When a freestanding (001)-oriented antipolar Pbca ZrO₂ thin film with a thickness of 6 cation layers (Miller indices referred to a 10.1 × 5.3 × 5.1 Å cell, under +1.5% biaxial strain, clean surfaces) is calculated with r²SCAN+rVV10 (remark: not checked against measurements), the magnitude of the lateral cation–anion polar displacement at the film's mid-thickness is 0.041 Å and the absolute out-of-plane polar displacement of the cations with respect to the anions at mid-film is 0.000 Å.
When a freestanding (100)-oriented antipolar Pbca Hf₀.₅Zr₀.₅O₂ thin film with a thickness of 6 cation layers (orientation referred to a 10.0 Å × 5.2 Å × 5.1 Å cell, cation planes alternately Hf and Zr, 1 surface O replaced 1:1 with NH per 27 Å² on each face) is calculated with r²SCAN+rVV10 (remark: not checked against measurements), the magnitude of the lateral cation–anion polar displacement at the film's mid-thickness is 0.070 Å and the absolute out-of-plane polar displacement of the cations with respect to the anions at mid-film is 0.000 Å.
We ran r²SCAN+rVV10 on an M-phase (P21/c) HfO₂ (011) film with 3 layers of metal ions and vacuum on both sides (bare surfaces) (remark: not checked against measurements) and found that its magnitude of the lateral cation–anion polar displacement at the film's mid-thickness is 0.076 Å and its absolute out-of-plane polar displacement of the cations with respect to the anions at mid-film is 0.003 Å.
We ran r²SCAN+rVV10 on a free-standing (001) film of 7 cation layers cut from brookite (Pbca) TiO2 (indexed on a 9.2 × 5.4 × 5.1 Å cell, bare) (remark: not checked against measurements) and found that its magnitude of the lateral cation–anion polar displacement at the film's mid-thickness is 0.026 Å and its absolute out-of-plane polar displacement of the cations with respect to the anions at mid-film is 0.000 Å.
We ran r²SCAN+rVV10 on a free-standing (110) film of 12 cation layers cut from rock salt (Fm-3m) GaN (bare) (remark: not checked against measurements; it may have no barrier to the lower form; only metastable) and found that its magnitude of the lateral cation–anion polar displacement at the film's mid-thickness is 0.050 Å and its absolute out-of-plane polar displacement of the cations with respect to the anions at mid-film is 0.000 Å.
When the 3-cation-layer α-Ga₂O₃(01-12) slab (corundum, R-3c) in vacuum (indexing cell: 5.0 × 5.0 × 13.4 Å, adsorbates: none) is calculated with r²SCAN+rVV10 (remark: not checked against measurements), the magnitude of the lateral cation–anion polar displacement at the film's mid-thickness is 0.041 Å and the absolute out-of-plane polar displacement of the cations with respect to the anions at mid-film is 0.020 Å.
When a free-standing θ-Al₂O₃(100) slab (C2/m) with 3 cation layers (indexing cell: 11.8 × 2.9 × 5.6 Å, adsorbates: none) is calculated with r²SCAN+rVV10 (remark: not checked against measurements), the magnitude of the lateral cation–anion polar displacement at the film's mid-thickness is 0.023 Å and the absolute out-of-plane polar displacement of the cations with respect to the anions at mid-film is 0.009 Å.